| Compound | System | Theory | Remark | Base-10 logarithm of the forward reaction rate constant in s⁻¹ at 200 °C | Base-10 logarithm of the forward reaction rate constant in s⁻¹ at 300 °C | Base-10 logarithm of the forward reaction rate constant in s⁻¹ at 400 °C | log10 of the reverse rate constant in s⁻¹ at 300 °C, per site at unit coverages |
|---|---|---|---|---|---|---|---|
| ligand-dissociation step Mo(CH$_{3}$C(CH$_{2}$)(CH$_{3}$)N)* ⟶ Mo* + CH$_{3}$C(CH$_{2}$)(CH$_{3}$)N* at the Mo(111) surface | - | harmonic transition-state theory on optB88-vdW//rev-vdW-DF2 | the same calculation in rev-vdW-DF2 missed its lab check on barriers | 5.3 | 6.7 | 7.6 | 7.7 |
| CCN* → C2* + N* on the Al-terminated Al$_{3}$Ti(110) surface | - | harmonic transition-state theory on optB88-vdW//rev-vdW-DF2 | the same calculation in rev-vdW-DF2 missed its lab check on barriers | -1.6 | 1.0 | 2.8 | 1.1 |
| surface reaction Al(C$_{2}$H$_{5}$)$_{3}$Cl_ads → Al(C$_{2}$H$_{5}$)$_{2}$Cl_ads + C$_{2}$H$_{5}$_ads at the Al/Co-terminated (110) surface of CoAl | - | harmonic transition-state theory on RPBE//rev-vdW-DF2 | close to its periodic image, so may depend on the cell's size; the barrier may be too low, as DFT didn't follow the whole path | 12.5 | 12.6 | 12.7 | 1.1 |
| the reaction AlH(CH2CHCH2)* → Al(CH2CHCH2)* + H* on Al/Ir-terminated IrAl(110) | - | harmonic transition-state theory on RPBE//rev-vdW-DF2 | - | 11.6 | 11.9 | 12.0 | 10.0 |
| loss of one F atom from adsorbed CF$_{3}$C(O)CHC(CF)O to the Ru(0001) surface, leaving CC(O)CHC(CF$_{3}$)O* and F* | - | harmonic transition-state theory on RPBE//rev-vdW-DF2 | - | 8.0 | 8.9 | 9.6 | 2.0 |
| SiCl$_{2}$I* → SiClI* + Cl* on the Si-terminated C54-TiSi$_{2}$(111) surface | - | harmonic transition-state theory on optB88-vdW//rev-vdW-DF2 | the same calculation in rev-vdW-DF2 missed its lab check on barriers | 10.1 | 10.5 | 10.8 | 11.4 |
| the reaction CCC* → C2* + C* on Rh(211) | - | harmonic transition-state theory on optB88-vdW//rev-vdW-DF2 | the same calculation in rev-vdW-DF2 missed its lab check on barriers | 2.0 | 3.9 | 5.3 | -4.1 |
| N$_{2}$H$_{4}$* → NH$_{2}$NH* + H* on Ir(111) already carrying 3.9 × 10¹⁴ NH/cm² | 1.03 nm² of surface per periodic cell | harmonic transition-state theory on optB88-vdW//rev-vdW-DF2 | the same calculation in rev-vdW-DF2 missed its lab check on clean surfaces' barriers; the layer has a lower arrangement that the search missed; the search may have missed a lower arrangement of the layer | 5.7 | 6.8 | 7.5 | 8.2 |
| reaction Me-amd* → CH3NC(CH3)NCH2* + H* on Ni/Si-terminated NiSi(111) | Me-amd: N,N'-dimethylacetamidinate | harmonic transition-state theory on rev-vdW-DF2 | this method missed its lab check on barriers | 0.0 | 2.3 | 3.9 | 0.7 |
| bond scission of adsorbed Al(CH$_{3}$)$_{2}$ that gives Al(CH$_{3}$)* and CH$_{3}$* on the Al-terminated (100) surface of RuAl | - | harmonic transition-state theory on RPBE//rev-vdW-DF2 | - | 5.5 | 6.7 | 7.6 | 8.5 |
| *CH$_{3}$CH$_{2}$CH$_{2}$CH$_{2}$ → *CH$_{3}$CH$_{2}$CH$_{2}$CH + *H on the Co/Si-terminated CoSi(100) facet | - | harmonic transition-state theory on RPBE//rev-vdW-DF2 | - | 7.0 | 8.0 | 8.7 | 10.7 |
| CHC* → C2* + H* on the Si-terminated CoSi$_{2}$(111) surface | - | harmonic transition-state theory on rev-vdW-DF2 | this method missed its lab check on barriers | -0.7 | 1.8 | 3.5 | 5.2 |